Calculated properties

Q: What does r²SCAN give for a Cu3Ni2Pt(11-20) slab in P3m1 (6.5 Å film) (remark: doubtful)?
A: The γ_surf is 2.0 J/m^2.

Experiment gives undoped AgInS2 (tetragonal chalcopyrite, I-42d) a band gap of 1.87 eV.
Task: estimate the DSH result for Zr on the Ag site (ZrAg) in chalcopyrite AgInS2 in I-42d (1 in 10).
Answer: calculated widest gap in the density of states around EF 1.152 eV, total spin moment per cell 1 μ_B and maximum site-projected spin moment 0.654 μ_B

Q: What does GGA-PBEsol give for a Ge4S4SnTe(11-20) slab in R3m (5.8 Å film)?
A: The γ_surf is 0.4 J/m^2.

Q: What does r²SCAN give for Pt on the Co site (PtCo) (site 5 of 8) in AgCo8Ni in P3m1 (12.5% Pt)?
A: The a is 2.581 Å, the cell parameter along the c axis is 20.84 Å, the average distance from the impurity site to the 12 nearest atoms is 2.625 Å and the ΔV/V (per-atom volumes) is 5.448 %.